First-principles data

When rhombohedral ordered Zn0.5Cd0.5Te (R3m) is calculated with DFT (PBE), the calculated widest gap near the Fermi level is 0.617 eV and the calculated gap between filled and empty levels is 0.617 eV.
When neutral selenium on the cadmium site (site 3 of 4) in rhombohedral Cd6Se5Te (R3) (24-atom supercell) is calculated with HSE06@PBE, the calculated widest gap near the Fermi level is 1.545 eV and the calculated gap between filled and empty levels is 1.545 eV.
When Nb substituting for W in WO3 (P4/nmm) (12.5% Nb) is calculated with DFT (r2SCAN), the calculated widest gap near the Fermi level is 1.205 eV and the calculated gap between filled and empty levels is 0.000 eV. Experiment gives undoped WO3 (monoclinic) a band gap of 2.6 eV (approximate value).
When monoclinic Ge2SiC3 (Cm) is calculated with HSE06@PBE, the calculated widest gap near the Fermi level is 0.876 eV and the calculated gap between filled and empty levels is 0.876 eV.
We ran rev-vdW-DF2 on a neutral W-on-Mo antisite in WMoO6 (Pm) (32-atom cell) and found that its calculated widest gap near the Fermi level is 1.365 eV and its calculated gap between filled and empty levels is 1.365 eV.
We ran DFT (PBEsol) on Li6SbAsO8 (P2) and found that its calculated widest gap near the Fermi level is 3.281 eV and its calculated gap between filled and empty levels is 3.281 eV.
When neutral gallium on the aluminum site in rhombohedral Sc2Ga2AlN5 (R-3m) (40-atom supercell) is calculated with hybrid DFT (HSE06), the calculated widest gap near the Fermi level is 2.448 eV and the calculated gap between filled and empty levels is 2.448 eV.
We ran HSE06@PBE on a neutral missing oxygen atom (site 2 of 4) in orthorhombic ordered Mg0.75Zn0.25O (Pmm2) (biaxial ε∥ = +0.75% in (010) ({0001} in hexagonal indices), 32 atoms/cell) and found that its calculated widest gap near the Fermi level is 2.588 eV and its calculated gap between filled and empty levels is 2.588 eV.
We ran hybrid DFT (HSE06) on a neutral missing nitrogen atom (site 2 of 8) in triclinic Mg3ZnSi4N8 (P1) (32-atom supercell) and found that its calculated widest gap near the Fermi level is 1.745 eV, its calculated gap between filled and empty levels is 1.022 eV, its net spin moment of the cell is 1 μB and its largest spin moment on one atom is 0.075 μB.
When N substituting for O (site 2 of 4) in Ba3Hf2SnO9 (P4/mmm) (11.1% N) is calculated with DFT (PBE), the calculated widest gap near the Fermi level is 1.376 eV and the calculated gap between filled and empty levels is 0.000 eV.
When neutral tantalum on the aluminum site in tetragonal AlTaO4 (I4_1md) (36-atom supercell) is calculated with HSE06@PBE, the calculated widest gap near the Fermi level is 3.273 eV and the calculated gap between filled and empty levels is 1.018 eV.
We ran DFT (r2SCAN) on a silicon substitutional on antimony (next to 4 Al) in tetragonal GaAl2Sb3 (I-4m2) (1 in every 15 substituted) and found that its calculated widest gap near the Fermi level is 1.016 eV and its calculated gap between filled and empty levels is 0.000 eV.